Simulation summary

[GGA-PBE] tetragonal ordered Al0.5In0.5N (P4/mmm): AlN–InN mixing energy (Fm-3m endmembers as reference) = 296.4 meV per atom